Calculated properties

Calculations on aqueous [Ru(NH3)2(H2O)4]⁴⁺ (octahedral, triplet) with ωB97M-V/SMD//B3LYP-D4 with no outer waters yield a Wiberg bond index (WBI) for Ru–N(ammonia) of 0.55, a lowest Ru–O(H2O) WBI of 0.41 and a largest Ru–water Wiberg bond order of 0.51.